First-principles data

zircon-type ZrSiO$_4$, substitutional F on the O site adjacent to a H interstitial defect, charge -1, C1 symmetry, local vibrational mode: the 2nd highest of 4, a bend or wag of H across its bond to Si by HSE06 at r2SCAN's lattice => harmonic wavenumber 1353 cm-1
Si$_{30}$C$_{10}$O$_{55}$H$_{30}$ supercell representing OSG (SiCOH) with 1 terminal methyl per 3 Si, one He atom, at one cell's lowest site, centred 2.87 Å from the nearest atom of the undisturbed glass, closest contact He to H 2.88 Å by r2SCAN on r2SCAN+rVV10 geometries (remark: not checked against measurements; the glass is a bond-switching model) => solution energy (from the free gas, negative if bound) 0.00 eV
low-density non-crystalline InGaZnO$_4$ (mass density 5.24 g/cm³), Ga atom (neighbours O at 1.81, 1.84 and 1.87 Å; H at 1.62 Å; nearest metal Zn at 3.13 Å; 1.6 Å from the defect) at an O vacancy holding one H (charge +1; as H on metal; the missing O was bonded to 1 In, 1 Ga and 1 Zn; nearest metals Ga at 1.6 Å, Zn at 2.1 Å, In at 2.5 Å, Zn at 3.0 Å and In at 3.6 Å) by LAK on r2SCAN geometries (remark: such values missed their lab check; a learned potential made the glass; the sign means little, as η is near 1) => quadrupole coupling C_Q of ⁷¹Ga 12.5 MHz, field-gradient asymmetry η 0.99
loss of one O atom from adsorbed CH$_3$N(CH$_3$)CHO to the Cu(111) surface, leaving CH$_3$N(CH)CH$_3$* and O* by harmonic transition-state theory on r2SCAN+rVV10//rev-vdW-DF2 (remark: the same calculation in rev-vdW-DF2 missed its lab check on barriers) => log10 of the forward rate constant in s⁻¹ (200 °C) -5.1, log10 of the forward rate constant in s⁻¹ (300 °C) -2.1, log10 of the forward rate constant in s⁻¹ (400 °C) 0.0, log10 of the backward rate constant in s⁻¹ (300 °C, per site at unit coverages) 7.8, log10 of the reaction probability per collision from the gas (300 °C) -11.4
product complex of the gas-phase ligand exchange Ir(acac)(cod) + Si2H6 → IrH(cod) + CH3C(O)CHC(CH3)OSiH2SiH3, singlet; acac: acetylacetonate, cod: 1,5-cyclooctadiene by ωB97M-V//ωB97X-D3(BJ) (remark: not checked against measurements) => enthalpy at 298 K relative to the separated reactants -107.1 kJ/mol
gas-phase reaction GaH2(SH) → GaH2 + SH by a collision-limit estimate on ωB97M(2)//PBE0-D3(BJ) (remark: not checked against measurements) => log10 of an upper bound on the high-pressure rate constant in s⁻¹ (200 °C) -23.8, log10 of an upper bound on the high-pressure rate constant in s⁻¹ (300 °C) -16.6, log10 of an upper bound on the high-pressure rate constant in s⁻¹ (400 °C) -11.6
bare cubic TaN(100), distorted, surface Ta atom (bonded to 5 N, and to Si of the adsorbate; 0.6 Å below the adsorbate-free surface's top heavy atom) beside reacted SiHCl3 (split into Cl2HSi (on Ta) and Cl (on Ta)), coverage 0.65 per nm² by r2SCAN on r2SCAN+rVV10 geometries (remark: the thin slab distorts; the surface is metastable, as it has a lower form; other products may be lower) => Bader charge of Ta (ground state) 1.76 e, Bader charge of Ta (with the core hole, counting its charge) 1.23 e
Ir(111)-(2×2) with 0.25 ML of O in fcc sites, O atom (bonded to H and C; donating an H bond to O) of intact adsorbed HCOOH, coverage 0.98 per nm² by PBEsol ΔSCF on r2SCAN+rVV10 geometries => core-level O 1s binding energy (from the Fermi level, calibrated to one measured line) 533.16 eV
the reaction CH3CH2OH* → CH2CH2OH* + H* on Ru(0001) precovered with 1.9 (EtCp) per nm², 1.59 nm² cell by harmonic transition-state theory on RPBE//rev-vdW-DF2 (remark: any barrier to entering the layer is left out) => log10 of the reaction probability per collision from the gas (300 °C, if the layer doesn't block it) -21.2
Si–Si bond rupture on H₂O attack in aqueous medium (silicon represented by the cluster SiH$_2$(OH)–Si(SiH$_3$)$_3$), 3 further explicit waters, in pure water, direct path with no adduct by ωB97M-V/SMD//B3LYP-D4 (remark: this method missed its lab check; in ωB97M-V/SMD it lies below a neighboring minimum, so is no barrier from that side) => Gibbs energy of the second transition state relative to the separated reactants (H transfer, 25 °C) 45.6 kJ/mol
cubic Li$_2$AgAl intermetallic (F-43m), r2SCAN structure by HSE06 + Boltzmann transport with a constant relaxation time (remark: the same calculation in r2SCAN missed its lab check on Hall coefficients for a constant mean free path) => ordinary weak-field Hall coefficient at 295 K (negative if electron-like) 0.700 ×10⁻¹⁰ m³/C
HF adsorbed on amorphous SiO2 with 4.1 Si-CH3 per nm², coverage 0.69 per nm², intact by RPBE-D3//r2SCAN+rVV10 (remark: not checked against measurements; one small patch, and a learned potential made the glass) => adsorption energy (negative if bound) -0.34 eV
amorphous indium-gallium oxide (1:1 In:Ga), O atom (neighbours Ga at 1.89 Å (which has 5 O), Ga at 1.92 Å (4 O), In at 2.26 Å (6 O), In at 2.26 Å (5 O)), defect-free, quenched sample 4 by r2SCAN ΔSCF (remark: not checked against measurements; a learned potential made the glass) => core-level O 1s binding-energy shift (relative to its element's mean in the defect-free film) 0.80 eV
bare TiO$_2$ anatase (101) surface, Cl atom (in Cl2Hf; bonded to Hf, and to Ti of the surface) of the adsorbed product of the step HfCl3* → HfCl2* + Cl* (earlier: HfCl4 dissociates at its bond to Cl), coverage 0.86 per nm² by r2SCAN ΔSCF on r2SCAN+rVV10 geometries (remark: not checked against measurements; the product may have lower forms) => core-level Cl 2p3/2 binding-energy shift (relative to Cl bonded to Hf in gaseous HfCl4) -1.88 eV, initial-state part of the Cl 2p3/2 shift (relative to Cl bonded to Hf in gaseous HfCl4) -0.42 eV, final-state (screening) part of the Cl 2p3/2 shift (relative to Cl bonded to Hf in gaseous HfCl4) -1.46 eV
coincidence interface of Rh(111) with N-terminated TiN(111), matched at 16:13 surface cells, rotated by 13.9°, TiN strained by -0.4% and -0.4% by r2SCAN+rVV10 (remark: not checked against measurements; an idealized interface) => work of cleaving inside the Rh, leaving its interfacial layer attached 5.19 J/m²
addition reaction MoO$_2$Cl$_2$ + BCl$_3$ → MoO(BCl$_2$O)Cl$_3$ in the gas phase by CCSD(T)//ωB97X-D3(BJ) (remark: not checked against measurements) => reaction enthalpy at 298 K -29.5 kJ/mol